First-principles data

At the ωB97M-V/SMD//B3LYP-D4 level, the aqueous cleavage of the Si-O bond of Si(OH)2F-OSi(OH)3 (a cluster model of SiO2) by HF with H3O⁺ (3 further explicit waters, etchant at 1 mol/L, its parts already together, associative path) (remark: this method missed its lab check) shows a gas-phase electronic term ΔE‡_gas of the Gibbs energy of activation at 25 °C of -75.3 kJ mol⁻¹, a contribution of implicit solvation to the free energy of activation at 25 °C of 37.8 kJ mol⁻¹, a ΔZPVE term in ΔG‡ (25 °C) of 16.6 kJ mol⁻¹, a thermal enthalpy part of the Gibbs energy barrier at 25 °C of -4.4 kJ mol⁻¹ and a −TΔS contribution to ΔG‡ at 25 °C of 64.7 kJ mol⁻¹.

According to ωB97M-V/SMD//B3LYP-D4, the aqueous-phase oxidation of Ge(SiH₃)(OH)₂-SiH₃ (a cluster representing SiGe) at the Ge-Si bond by the HO₂⁻ ion (2 further explicit waters, etchant at 1 mol/L, multistep oxidation) (remark: this method missed its lab check; another path, with a much lower barrier, may be taken instead; ωB97M-V's barriers for Ge and SiGe are far above those from measured etch rates) has a gas-phase electronic term ΔE‡_gas of the Gibbs energy of activation at 25 °C of 44.7 kJ mol⁻¹, a contribution of implicit solvation to the free energy of activation at 25 °C of 1.9 kJ mol⁻¹, a ΔZPVE term in ΔG‡ (25 °C) of -4.4 kJ mol⁻¹, a thermal enthalpy part of the Gibbs energy barrier at 25 °C of -0.4 kJ mol⁻¹ and a −TΔS contribution to ΔG‡ at 25 °C of 2.6 kJ mol⁻¹.

According to ωB97M-V/SMD//B3LYP-D4, the aqueous cleavage of the Si-O bond of Si(CH2NH2)(OH)2-OSiH3 (a cluster model of a low-k film or a silane's monolayer) by HF2⁻ (3 further explicit waters, etchant at 1 mol/L, associative path) (remark: this method missed its lab check) has a gas-phase electronic term ΔE‡_gas of the Gibbs energy of activation at 25 °C of 10.4 kJ mol⁻¹, a contribution of implicit solvation to the free energy of activation at 25 °C of 34.5 kJ mol⁻¹, a ΔZPVE term in ΔG‡ (25 °C) of -3.2 kJ mol⁻¹, a thermal enthalpy part of the Gibbs energy barrier at 25 °C of -3.8 kJ mol⁻¹ and a −TΔS contribution to ΔG‡ at 25 °C of 10.9 kJ mol⁻¹.

According to ωB97M-V/SMD//B3LYP-D4, the aqueous cleavage of the In-As bond of InCl2(H2O)-AsH2 (a cluster model of InAs) by HCl (3 further explicit waters, etchant at 1 mol/L, its parts already together, a path on which the metal first binds the new group) (remark: this method missed its lab check; the metal has fewer neighbors than in many solids, so may react far more easily than its film; the metal may hold too few waters; ωB97M-V's barriers on metals are below measured ones) has a gas-phase electronic term ΔE‡_gas of the Gibbs energy of activation at 25 °C of 70.8 kJ mol⁻¹, a contribution of implicit solvation to the free energy of activation at 25 °C of -8.7 kJ mol⁻¹, a ΔZPVE term in ΔG‡ (25 °C) of -12.9 kJ mol⁻¹, a thermal enthalpy part of the Gibbs energy barrier at 25 °C of -1.0 kJ mol⁻¹ and a −TΔS contribution to ΔG‡ at 25 °C of 2.8 kJ mol⁻¹.

According to ωB97M-V/SMD//B3LYP-D4, the aqueous cleavage of the Si-O bond of SiF2-O in the ring SiF2O(SiH2O)3 (a cluster model of SiO2) by acid hydrolysis with H3O⁺ (3 further explicit waters, etchant at 1 mol/L, associative path) (remark: this method missed its lab check; probably too high, as the hydronium must stay beside the bond) has a gas-phase electronic term ΔE‡_gas of the Gibbs energy of activation at 25 °C of 86.9 kJ mol⁻¹, a contribution of implicit solvation to the free energy of activation at 25 °C of -80.0 kJ mol⁻¹, a ΔZPVE term in ΔG‡ (25 °C) of 7.2 kJ mol⁻¹, a thermal enthalpy part of the Gibbs energy barrier at 25 °C of -8.2 kJ mol⁻¹ and a −TΔS contribution to ΔG‡ at 25 °C of 74.4 kJ mol⁻¹.

At the ωB97M-V/SMD//B3LYP-D4 level, the aqueous cleavage of the Ge-Ge bond of Ge(GeH3)2(OH)-GeH3 (a cluster model of germanium) by F⁻ (3 further explicit waters, etchant at 1 mol/L, direct path with no adduct) (remark: this method missed its lab check; ωB97M-V's barriers for Ge and SiGe are far above those from measured etch rates) shows a gas-phase electronic term ΔE‡_gas of the Gibbs energy of activation at 25 °C of -1.6 kJ mol⁻¹, a contribution of implicit solvation to the free energy of activation at 25 °C of 83.4 kJ mol⁻¹, a ΔZPVE term in ΔG‡ (25 °C) of -8.1 kJ mol⁻¹, a thermal enthalpy part of the Gibbs energy barrier at 25 °C of -0.6 kJ mol⁻¹ and a −TΔS contribution to ΔG‡ at 25 °C of 56.7 kJ mol⁻¹.

At the ωB97M-V/SMD//B3LYP-D4 level, the reaction in which H₂O₂ oxidises the Ge–Ge bond of the germanium model fragment GeH₂(GeH₃)-GeH₃ in an aqueous medium (3 further explicit waters, etchant at 1 mol/L, one-step oxidation) (remark: this method missed its lab check; B3LYP-D4 and ωB97M-V disagree, so the saddle may be misplaced; probably too high, as this functional overestimates saddles with a long O-O bond; ωB97M-V's barriers for Ge and SiGe are far above those from measured etch rates) shows a gas-phase electronic term ΔE‡_gas of the Gibbs energy of activation at 25 °C of 81.2 kJ mol⁻¹, a contribution of implicit solvation to the free energy of activation at 25 °C of 50.9 kJ mol⁻¹, a ΔZPVE term in ΔG‡ (25 °C) of -2.9 kJ mol⁻¹, a thermal enthalpy part of the Gibbs energy barrier at 25 °C of 1.7 kJ mol⁻¹ and a −TΔS contribution to ΔG‡ at 25 °C of 48.6 kJ mol⁻¹.

According to ωB97M-V/SMD//B3LYP-D4, the aqueous oxidation of the Si-H bond of Si-H on the dimer of a nine-atom cage cut from Si(100) and capped with H (a cluster model of silicon) by H2O2 (3 further explicit waters, etchant at 1 mol/L, multistep oxidation) (remark: this method missed its lab check) has a gas-phase electronic term ΔE‡_gas of the Gibbs energy of activation at 25 °C of 62.4 kJ mol⁻¹, a contribution of implicit solvation to the free energy of activation at 25 °C of 32.5 kJ mol⁻¹, a ΔZPVE term in ΔG‡ (25 °C) of -5.4 kJ mol⁻¹, a thermal enthalpy part of the Gibbs energy barrier at 25 °C of 2.2 kJ mol⁻¹ and a −TΔS contribution to ΔG‡ at 25 °C of 47.8 kJ mol⁻¹.

According to ωB97M-V/SMD//B3LYP-D4, the aqueous oxidation of the Si-Ge bond of Si(OH)3-GeH3 (a cluster model of SiGe) by peracetic acid (3 further explicit waters, etchant at 1 mol/L, multistep oxidation) (remark: this method missed its lab check; ωB97M-V's barriers for Ge and SiGe are far above those from measured etch rates) has a gas-phase electronic term ΔE‡_gas of the Gibbs energy of activation at 25 °C of 37.3 kJ mol⁻¹, a contribution of implicit solvation to the free energy of activation at 25 °C of -26.2 kJ mol⁻¹, a ΔZPVE term in ΔG‡ (25 °C) of 10.5 kJ mol⁻¹, a thermal enthalpy part of the Gibbs energy barrier at 25 °C of -4.1 kJ mol⁻¹ and a −TΔS contribution to ΔG‡ at 25 °C of 63.7 kJ mol⁻¹.

At the ωB97M-V/SMD//B3LYP-D4 level, the cleavage of the Si–H bond in the SiH(GeH₃)F–H cluster model of SiGe by HF₂⁻ in aqueous solution (3 further explicit waters, etchant at 1 mol/L, associative path) (remark: this method missed its lab check) shows a gas-phase electronic term ΔE‡_gas of the Gibbs energy of activation at 25 °C of -33.6 kJ mol⁻¹, a contribution of implicit solvation to the free energy of activation at 25 °C of 40.8 kJ mol⁻¹, a ΔZPVE term in ΔG‡ (25 °C) of 1.3 kJ mol⁻¹, a thermal enthalpy part of the Gibbs energy barrier at 25 °C of 2.1 kJ mol⁻¹ and a −TΔS contribution to ΔG‡ at 25 °C of 46.9 kJ mol⁻¹.

According to ωB97M-V/SMD//B3LYP-D4, the aqueous cleavage of the Si-Ge bond of Si(SiH3)2(OH)-GeH3 (a cluster model of SiGe) by OH⁻ (3 further explicit waters, etchant at 1 mol/L, direct path with no adduct) (remark: this method missed its lab check; ωB97M-V's barriers for Ge and SiGe are far above those from measured etch rates) has a gas-phase electronic term ΔE‡_gas of the Gibbs energy of activation at 25 °C of 48.9 kJ mol⁻¹, a contribution of implicit solvation to the free energy of activation at 25 °C of 6.1 kJ mol⁻¹, a ΔZPVE term in ΔG‡ (25 °C) of -4.5 kJ mol⁻¹, a thermal enthalpy part of the Gibbs energy barrier at 25 °C of -3.5 kJ mol⁻¹ and a −TΔS contribution to ΔG‡ at 25 °C of 9.4 kJ mol⁻¹.

At the ωB97M-V/SMD//B3LYP-D4 level, the reaction in water in which H₂SO₅ oxidizes the Si–C bond of SiF₃-CH₃ (a molecular model of an organosilicate low-k material) (3 further explicit waters, etchant at 1 mol/L, its parts already together, multistep oxidation) (remark: this method missed its lab check; B3LYP-D4 and ωB97M-V disagree, so the saddle may be misplaced; probably too high, as this functional overestimates saddles with a long O-O bond) shows a gas-phase electronic term ΔE‡_gas of the Gibbs energy of activation at 25 °C of 207.9 kJ mol⁻¹, a contribution of implicit solvation to the free energy of activation at 25 °C of -105.9 kJ mol⁻¹, a ΔZPVE term in ΔG‡ (25 °C) of 2.5 kJ mol⁻¹, a thermal enthalpy part of the Gibbs energy barrier at 25 °C of -1.5 kJ mol⁻¹ and a −TΔS contribution to ΔG‡ at 25 °C of 55.6 kJ mol⁻¹.

According to ωB97M-V/SMD//B3LYP-D4, Ga–As oxidation by Br₂(aq) in GaAs modeled as the GaCl₂(H₂O)-AsH₂ cluster (3 further explicit waters, etchant at 1 mol/L, multistep oxidation) (remark: this method missed its lab check; the metal has fewer neighbors than in many solids, so may react far more easily than its film; the metal may hold too few waters; ωB97M-V's barriers on metals are below measured ones) has a gas-phase electronic term ΔE‡_gas of the Gibbs energy of activation at 25 °C of 86.8 kJ mol⁻¹, a contribution of implicit solvation to the free energy of activation at 25 °C of 16.8 kJ mol⁻¹, a ΔZPVE term in ΔG‡ (25 °C) of 1.2 kJ mol⁻¹, a thermal enthalpy part of the Gibbs energy barrier at 25 °C of -2.4 kJ mol⁻¹ and a −TΔS contribution to ΔG‡ at 25 °C of 5.3 kJ mol⁻¹.

At the ωB97M-V/SMD//B3LYP-D4 level, the aqueous cleavage of the Si-As bond of Si(OH)3-AsH2 (a cluster model of arsenic-doped silicon) by HF2⁻ (3 further explicit waters, etchant at 1 mol/L, associative path) (remark: this method missed its lab check) shows a gas-phase electronic term ΔE‡_gas of the Gibbs energy of activation at 25 °C of -56.7 kJ mol⁻¹, a contribution of implicit solvation to the free energy of activation at 25 °C of 58.5 kJ mol⁻¹, a ΔZPVE term in ΔG‡ (25 °C) of 9.0 kJ mol⁻¹, a thermal enthalpy part of the Gibbs energy barrier at 25 °C of 2.4 kJ mol⁻¹ and a −TΔS contribution to ΔG‡ at 25 °C of 45.0 kJ mol⁻¹.

At the ωB97M-V/SMD//B3LYP-D4 level, the aqueous SiH(GeH₃)F-GeH₃ + F⁻ reaction (Si–Ge cleavage, SiGe cluster model) (3 further explicit waters, etchant at 1 mol/L, associative path) (remark: this method missed its lab check; ωB97M-V's barriers for Ge and SiGe are far above those from measured etch rates) shows a gas-phase electronic term ΔE‡_gas of the Gibbs energy of activation at 25 °C of -91.5 kJ mol⁻¹, a contribution of implicit solvation to the free energy of activation at 25 °C of 69.2 kJ mol⁻¹, a ΔZPVE term in ΔG‡ (25 °C) of 3.9 kJ mol⁻¹, a thermal enthalpy part of the Gibbs energy barrier at 25 °C of 0.7 kJ mol⁻¹ and a −TΔS contribution to ΔG‡ at 25 °C of 54.4 kJ mol⁻¹.

According to ωB97M-V/SMD//B3LYP-D4, the aqueous cleavage of the Ga-P bond of GaCl2(H2O)-PH2 (a cluster model of GaP) by water (3 further explicit waters, in pure water, hydrolysis) (remark: this method missed its lab check; the metal has fewer neighbors than in many solids, so may react far more easily than its film; the metal may hold too few waters; ωB97M-V's barriers on metals are below measured ones) has a gas-phase electronic term ΔE‡_gas of the Gibbs energy of activation at 25 °C of 67.2 kJ mol⁻¹, a contribution of implicit solvation to the free energy of activation at 25 °C of 3.0 kJ mol⁻¹, a ΔZPVE term in ΔG‡ (25 °C) of -10.3 kJ mol⁻¹, a thermal enthalpy part of the Gibbs energy barrier at 25 °C of -3.6 kJ mol⁻¹ and a −TΔS contribution to ΔG‡ at 25 °C of 7.5 kJ mol⁻¹.

At the ωB97M-V/SMD//B3LYP-D4 level, the aqueous cleavage of the Si-N bond of Si(NH2)3-NHSiH3 (a cluster model of silicon nitride) by two HF (3 further explicit waters, etchant at 1 mol/L, its parts already together, associative path) (remark: this method missed its lab check; probably overstates the barrier, as another protonated group would leave first; ωB97M-V's Si-N barriers are far below those from measured etch rates) shows a gas-phase electronic term ΔE‡_gas of the Gibbs energy of activation at 25 °C of 33.1 kJ mol⁻¹, a contribution of implicit solvation to the free energy of activation at 25 °C of 18.2 kJ mol⁻¹, a ΔZPVE term in ΔG‡ (25 °C) of -8.5 kJ mol⁻¹, a thermal enthalpy part of the Gibbs energy barrier at 25 °C of -3.7 kJ mol⁻¹ and a −TΔS contribution to ΔG‡ at 25 °C of 7.6 kJ mol⁻¹.

At the ωB97M-V/SMD//B3LYP-D4 level, the aqueous oxidation of the Si-Si bond of SiF-Si under the dimer of a nine-atom cage cut from Si(100) and capped with H (a cluster model of silicon) by peracetic acid (3 further explicit waters, etchant at 1 mol/L, multistep oxidation) (remark: this method missed its lab check) shows a gas-phase electronic term ΔE‡_gas of the Gibbs energy of activation at 25 °C of 65.6 kJ mol⁻¹, a contribution of implicit solvation to the free energy of activation at 25 °C of -46.7 kJ mol⁻¹, a ΔZPVE term in ΔG‡ (25 °C) of -0.1 kJ mol⁻¹, a thermal enthalpy part of the Gibbs energy barrier at 25 °C of 1.2 kJ mol⁻¹ and a −TΔS contribution to ΔG‡ at 25 °C of 54.1 kJ mol⁻¹.

According to ωB97M-V/SMD//B3LYP-D4, Ge–H bond breaking by F⁻ attack on Ge(SiH₃)₂F-H in water (cluster model for SiGe) (3 further explicit waters, etchant at 1 mol/L, associative path) (remark: this method missed its lab check; ωB97M-V's barriers for Ge and SiGe are far above those from measured etch rates) has a gas-phase electronic term ΔE‡_gas of the Gibbs energy of activation at 25 °C of 43.2 kJ mol⁻¹, a contribution of implicit solvation to the free energy of activation at 25 °C of 57.2 kJ mol⁻¹, a ΔZPVE term in ΔG‡ (25 °C) of -6.9 kJ mol⁻¹, a thermal enthalpy part of the Gibbs energy barrier at 25 °C of -3.8 kJ mol⁻¹ and a −TΔS contribution to ΔG‡ at 25 °C of 63.7 kJ mol⁻¹.

According to ωB97M-V/SMD//B3LYP-D4, Ge–Si oxidation by H₂O₂(aq) in SiGe modeled as the GeH(OH)₂-SiH₃ cluster (3 further explicit waters, etchant at 1 mol/L, multistep oxidation) (remark: this method missed its lab check; ωB97M-V's barriers for Ge and SiGe are far above those from measured etch rates) has a gas-phase electronic term ΔE‡_gas of the Gibbs energy of activation at 25 °C of -26.9 kJ mol⁻¹, a contribution of implicit solvation to the free energy of activation at 25 °C of 56.5 kJ mol⁻¹, a ΔZPVE term in ΔG‡ (25 °C) of 4.4 kJ mol⁻¹, a thermal enthalpy part of the Gibbs energy barrier at 25 °C of -2.8 kJ mol⁻¹ and a −TΔS contribution to ΔG‡ at 25 °C of 56.7 kJ mol⁻¹.

At the ωB97M-V/SMD//B3LYP-D4 level, the aqueous cleavage of the Si-O bond of Si(OSiH3)2(SiH3)-OSiH3 (a cluster model of silicon's native oxide) by acid hydrolysis with H3O⁺ (3 further explicit waters, etchant at 1 mol/L, associative path) (remark: this method missed its lab check; probably too high, as the hydronium must stay beside the bond) shows a gas-phase electronic term ΔE‡_gas of the Gibbs energy of activation at 25 °C of -12.6 kJ mol⁻¹, a contribution of implicit solvation to the free energy of activation at 25 °C of 42.6 kJ mol⁻¹, a ΔZPVE term in ΔG‡ (25 °C) of 4.3 kJ mol⁻¹, a thermal enthalpy part of the Gibbs energy barrier at 25 °C of -3.5 kJ mol⁻¹ and a −TΔS contribution to ΔG‡ at 25 °C of 66.1 kJ mol⁻¹.

According to ωB97M-V/SMD//B3LYP-D4, the aqueous cleavage of the Si-Si bond of SiH(SiH3)2-SiH3 (a cluster model of silicon) by water (helped by F⁻) (3 further explicit waters, etchant at 1 mol/L, associative path) (remark: this method missed its lab check) has a gas-phase electronic term ΔE‡_gas of the Gibbs energy of activation at 25 °C of 5.6 kJ mol⁻¹, a contribution of implicit solvation to the free energy of activation at 25 °C of 62.6 kJ mol⁻¹, a ΔZPVE term in ΔG‡ (25 °C) of 0.5 kJ mol⁻¹, a thermal enthalpy part of the Gibbs energy barrier at 25 °C of -0.6 kJ mol⁻¹ and a −TΔS contribution to ΔG‡ at 25 °C of 55.0 kJ mol⁻¹.

According to ωB97M-V/SMD//B3LYP-D4, the aqueous cleavage of the Ge-Ge bond of Ge(GeH3)3-GeH3 (a cluster model of germanium) by water (3 further explicit waters, in pure water, direct path with no adduct) (remark: this method missed its lab check; rough, as its top isn't a saddle; ωB97M-V's barriers for Ge and SiGe are far above those from measured etch rates) has a gas-phase electronic term ΔE‡_gas of the Gibbs energy of activation at 25 °C of 320.7 kJ mol⁻¹, a contribution of implicit solvation to the free energy of activation at 25 °C of -172.5 kJ mol⁻¹, a ΔZPVE term in ΔG‡ (25 °C) of -4.8 kJ mol⁻¹, a thermal enthalpy part of the Gibbs energy barrier at 25 °C of 2.4 kJ mol⁻¹ and a −TΔS contribution to ΔG‡ at 25 °C of 38.4 kJ mol⁻¹.

At the ωB97M-V/SMD//B3LYP-D4 level, the aqueous oxidation of the Si-Si bond of Si(OH)-Si at a corner of a ten-atom cage cut from silicon and capped with H, as on a (111) face (a cluster model of silicon) by peracetic acid (3 further explicit waters, etchant at 1 mol/L, multistep oxidation) (remark: this method missed its lab check) shows a gas-phase electronic term ΔE‡_gas of the Gibbs energy of activation at 25 °C of 19.8 kJ mol⁻¹, a contribution of implicit solvation to the free energy of activation at 25 °C of 5.0 kJ mol⁻¹, a ΔZPVE term in ΔG‡ (25 °C) of 3.6 kJ mol⁻¹, a thermal enthalpy part of the Gibbs energy barrier at 25 °C of -1.9 kJ mol⁻¹ and a −TΔS contribution to ΔG‡ at 25 °C of 62.3 kJ mol⁻¹.